Calculated properties

## CsBePuSe3 [P21/m, No. 11]
r²SCAN+rVV10 results
hole mass along the b-axis: 1.4 m_e
hole effective mass along [101]: 16 m_e

## IrTe6Cl3 [R-3c, No. 167]
r²SCAN+rVV10 results
enthalpy of formation: -0.46 eV/atom

## Ti6P2O [C2/m, No. 12]
r²SCAN results
unscreened plasma frequency: 2.75 eV
root-mean-square Fermi velocity: 2.67 ×10⁵ m/s
ρ0λ product: 18.8 ×10⁻¹⁶ Ω m²
minimum unscreened plasma frequency: 1.95 eV
max. plasma freq.: 3.30 eV
ρ0λ along the best axis: 13.5 ×10⁻¹⁶ Ω m²

## Gd3InO6 [Cmc21, No. 36]
r²SCAN results
hole effective mass along the a axis: 1.7 m_e
c-axis hole effective mass: 3.2 m_e
hole mass along the b-axis: 6.8 m_e

## Ag2NiTi2Se6 [P-31m, No. 162]
r²SCAN results
mean combined spin moment of each Ni atom and the polarization it induces: 2 μ_B

## ordered TiSb0.5P0.5 [P63/mmc, No. 194]
r²SCAN results
bulk modulus K: 121 GPa

## Sm2Te5 [Cmcm, No. 63]
HSE results
remark: 4f levels left out
calculated VBM–CBM gap: 0.00 eV

## Sc3SiN [P4/mbm, No. 127]
r²SCAN results
reflectance at 450 nm: 38 %
reflectance at 550 nm: 38 %
reflectance at 633 nm: 38 %
reflectance at 650 nm: 39 %

## Sc39N34 [P-3m1, No. 164]
r²SCAN results
Sc 3d partial density of states at the Fermi level per eV per Sc atom: 0.27
N 2p partial density of states at the Fermi level per eV per N atom: 0.015

## RbLi6BiO6 [R-3m, No. 166]
r²SCAN results
Li–O nearest-neighbor distance: 1.96 Å
Bi–O nearest-neighbor distance: 2.13 Å
Rb–Li nearest-neighbor distance: 3.03 Å

## La4Co2Cu [Cmcm, No. 63]
r²SCAN results
bare intraband plasma frequency ħω_p: 2.56 eV
lowest of the three principal unscreened plasma energies: 2.27 eV
energy of the lowest plasmon mode: 10.03 eV
Q_LSP (−ε′/ε″) at 633 nm: 0.30
solar energy absorption of an opaque layer: 37 %
light transmittance τv of a 10 nm layer: 21 %

## MgNi8 [I4/mmm, No. 139]
r²SCAN results
3d orbital population per Ni atom (occupied states): 8.9
DOS-weighted average of E − EF over occupied Ni 3d states: -2.14 eV

## Zr3IrPtAuZn3 [P-6, No. 174]
r²SCAN results
rigidity modulus: 58.1 GPa
elastic modulus (E): 155 GPa
Poisson ratio (ν): 0.33
density: 11.1 g/cm3
bulk modulus of elasticity: 151 GPa
A^U: 0.48

## Rb2Al2Si3O10 [Fdd2, No. 43]
r²SCAN results
2p orbital population per O atom (occupied states): 5.2
DOS-weighted average of E − E_VBM over occupied O 2p states: -2.25 eV

## LaSc5In6 [Immm]
r²SCAN results
volume per atom: 23.8 Å³ per atom

## Cr2Pt9Au [P4/mmm, No. 123]
r²SCAN results
N(EF): 1.20 per eV per atom